Calculated properties

HSE06 gives an As_2O≡Ga• centre near the interface of Al2O3 on cation-terminated In0.5Ga0.5As(001) (0.4 Å into the In0.5Ga0.5As from interface 1, the upper cation-terminated (001) face of In0.5Ga0.5As against Al2O3) (remark: one site in one model; shallow levels aren't counted) a stable charge across the gap of In0.5Ga0.5As of 1 e.